Simulation summary

Formula; Space group; Case; Functional; Remark; Result
β-CdP2; P43212; interstitial Al; the study of a defect in DD-RSH-CAM (with r2SCAN's lattice and size correction); -; "defect's donor level by DD-RSH-CAM, below the conduction-band bottom 0.61 eV; defect's acceptor level by DD-RSH-CAM, above the valence-band top 1.58 eV; defect's deepest level by DD-RSH-CAM, from the nearer band edge 0.61 eV"
liberite (lithium beryllium silicate); -; missing O atom (v_O); the study of a defect in DD-RSH-CAM (with r2SCAN+rVV10's lattice and size correction); -; "defect's donor level by DD-RSH-CAM, below the conduction-band bottom 5.29 eV; defect's deepest level by DD-RSH-CAM, from the nearer band edge 5.29 eV"
Ag2HgGeTe2Se2; C2, monoclinic; Ge-on-Ag antisite defect (Ge_Ag); a hydrogen-like model (on r2SCAN+rVV10's band mass); a hydrogen-like estimate; defect's donor level by DD-RSH-CAM, below the conduction-band bottom 0.01 eV
InSiTe3; P-31m, trigonal; Si self-interstitial (Si_i); the study of a defect in DD-RSH-CAM (with r2SCAN+rVV10's lattice and size correction); -; "defect's donor level by DD-RSH-CAM, below the conduction-band bottom 0.22 eV; defect's deepest level by DD-RSH-CAM, from the nearer band edge 0.31 eV"
SnGe7Te8; R3m, rhombohedral; Ge self-interstitial (Ge_i); the study of a defect in DD-RSH-CAM (with r2SCAN+rVV10's lattice and size correction); -; "defect's donor level by DD-RSH-CAM, below the conduction-band bottom 0.28 eV; defect's acceptor level by DD-RSH-CAM, above the valence-band top 0.15 eV; defect's deepest level by DD-RSH-CAM, from the nearer band edge 0.17 eV"
monoclinic HfO2; P21/c; interstitial Li; the study of a defect in DD-RSH-CAM (with r2SCAN's lattice and size correction); -; "defect's donor level by DD-RSH-CAM, below the conduction-band bottom 0.73 eV; defect's acceptor level by DD-RSH-CAM, above the valence-band top 6.26 eV; defect's deepest level by DD-RSH-CAM, from the nearer band edge 0.73 eV"
Ti3GeO8; C222, orthorhombic; substitutional In impurity at the Ti site (In_Ti); the study of a defect in DD-RSH-CAM (with r2SCAN's lattice and size correction); -; "defect's donor level by DD-RSH-CAM, below the conduction-band bottom 3.26 eV; defect's acceptor level by DD-RSH-CAM, above the valence-band top 1.99 eV; defect's deepest level by DD-RSH-CAM, from the nearer band edge 1.99 eV"
Ag2Ga2SeS3; C2, monoclinic; substitutional Zn impurity at the Ga site (Zn_Ga); the study of a defect in DD-RSH-CAM (with r2SCAN's lattice and size correction); -; "defect's donor level by DD-RSH-CAM, below the conduction-band bottom 2.18 eV; defect's acceptor level by DD-RSH-CAM, above the valence-band top 0.47 eV; defect's deepest level by DD-RSH-CAM, from the nearer band edge 0.47 eV"
Sc11Nb3O24; P1, triclinic; substitutional Zr impurity at the Nb site (Zr_Nb); the study of a defect in DD-RSH-CAM (with r2SCAN's lattice and size correction); -; "defect's donor level by DD-RSH-CAM, below the conduction-band bottom 4.34 eV; defect's acceptor level by DD-RSH-CAM, above the valence-band top 1.64 eV; defect's deepest level by DD-RSH-CAM, from the nearer band edge 1.64 eV"
3C-SiC; F-43m; interstitial Cl; the study of a defect in DD-RSH-CAM (with r2SCAN's lattice and size correction); -; "defect's donor level by DD-RSH-CAM, below the conduction-band bottom 0.16 eV; defect's deepest level by DD-RSH-CAM, from the nearer band edge 0.16 eV"
Li5TaO5; C2/m, monoclinic; substitutional Zr impurity at the Ta site (Zr_Ta); the study of a defect in DD-RSH-CAM (with r2SCAN's lattice and size correction); -; "defect's donor level by DD-RSH-CAM, below the conduction-band bottom 5.30 eV; defect's acceptor level by DD-RSH-CAM, above the valence-band top 2.32 eV; defect's deepest level by DD-RSH-CAM, from the nearer band edge 2.32 eV"
gallium arsenide; -; missing Ga atom (v_Ga); the study of a defect in DD-RSH-CAM (with r2SCAN's lattice and size correction); -; "defect's donor level by DD-RSH-CAM, below the conduction-band bottom 0.93 eV; defect's acceptor level by DD-RSH-CAM, above the valence-band top 0.60 eV; defect's deepest level by DD-RSH-CAM, from the nearer band edge 0.67 eV"
WMoO6; Amm2, orthorhombic; substitutional Ta impurity at the W site (Ta_W); the study of a defect in DD-RSH-CAM (with r2SCAN's lattice and size correction); -; "defect's donor level by DD-RSH-CAM, below the conduction-band bottom 1.87 eV; defect's acceptor level by DD-RSH-CAM, above the valence-band top 2.02 eV; defect's deepest level by DD-RSH-CAM, from the nearer band edge 1.87 eV"
Hg2CdS3; Cc, monoclinic; missing Hg atom (v_Hg); the study of a defect in DD-RSH-CAM (with r2SCAN+rVV10's lattice and size correction); -; defect's donor level by DD-RSH-CAM, below the conduction-band bottom 0.40 eV
BiIn2Se4I; Pnma; interstitial Mg; the study of a defect in DD-RSH-CAM (in r2SCAN+rVV10's lattice); -; "defect's donor level by DD-RSH-CAM, below the conduction-band bottom 0.33 eV; defect's deepest level by DD-RSH-CAM, from the nearer band edge 0.33 eV"
Zn4V2O9; P21, monoclinic; substitutional Ag impurity at the Zn site (Ag_Zn); the study of a defect in DD-RSH-CAM (with r2SCAN's lattice and size correction); -; "defect's donor level by DD-RSH-CAM, below the conduction-band bottom 4.67 eV; defect's acceptor level by DD-RSH-CAM, above the valence-band top 2.64 eV; defect's deepest level by DD-RSH-CAM, from the nearer band edge 2.64 eV"